* orthorhombic ordered Zn0.75Hg0.25Te (Amm2), Imm2 ordering: Stillinger-Weber (force field) configurational energy (P-43m ordering taken as zero) 1.972 meV atom⁻¹